First-principles data

Sr₅Al₅Sn in P6̄m2, #187
functional: r²SCAN
Fermi-level DOS including spin-orbit effects: 0.35 per eV per atom

Sn₂P₃O₁₀ in P2₁/m, #11
functional: r²SCAN
Fermi-level DOS including spin-orbit effects: 0.12 per eV per atom